Computed values

Compound  Space group  System  Functional  Result  measured
SnONH  R3m, #160  -  HSE06+D3  calculated band-gap energy 3.6 eV  -
ZnNa2GeO4  Pmn21, #31  -  HSE06  calculated band-gap energy 4.2 eV  -
kagome Bi5Ti3Cs  -  spin-orbit: if heavy  the Boltzmann equation for a metal (r2SCAN, scaled by Ziman's formula, with PBEsol's spin-orbit correction)  ρph(77 K) from Ziman's formula (r2SCAN, with any SOC correction) 8.24 μΩ·cm  -
ζ-V2O5  -  -  r2SCAN+U  ρ 3.46 g/cm^3; energy above the convex hull of competing phases 33 meV per atom  V2O5 (Pmmn): density 3.4 g/cm³ (given as relative density)
ZnNiErSi2  I-4m2, #119  (103) surface, spin polarization neglected  r²SCAN  surface formation energy 1.4 J m⁻²  -
PtRh3Y3LaSbTe3  P63mc, #186  -  r2SCAN+rVV10  volume 23 Å3/atom  -
FeKO2  Pbca, #61  -  r2SCAN+U  magnetic moment per atom 0.0 μB per atom  -
Pt4Cu2SiB2S10  P2221, #17  -  HSE06  calculated band-gap energy 1.6 eV  -
Ni5CoSi2  P4/mmm, #123  -  r²SCAN  volume 10 Å3/atom  -
BiSb  R-3m, #166  -  r2SCAN+rVV10  shear modulus G 20 GPa; Young modulus 50 GPa  -
thoreaulite (Ta2SnO6)  -  -  HSE06  calculated minimum direct band gap 3.03 eV  -
BaSr4Ti8Sn3O24  Pmmm  -  r²SCAN  ρ 5.55 g/cm^3; cohesive energy 6.15 eV atom⁻¹  -
W2Si3As3S4  P-6, #174  temperature: 300  r2SCAN+rVV10  κL along c at 300 K (r2SCAN-BTE) 1.45 W/mK  -
CoMg2H6  Fm-3m, #225  -  r²SCAN  resistivity–MFP product 23.2 10⁻¹⁶ Ω m²; ρ × λ (best axis) 23.2 10⁻¹⁶ Ω m²; ρ × λ (worst-case axis) 23.2 10⁻¹⁶ Ω m²; net transport spin polarization along the majority-spin direction 29 %  -
ordered RbCuSe0.5S0.5  P-6m2, #187  -  r2SCAN+rVV10  volume 24 Å3/atom  -
CrVB2  Amm2, #38  -  r²SCAN  formation energy per atom -0.7 eV atom⁻¹  -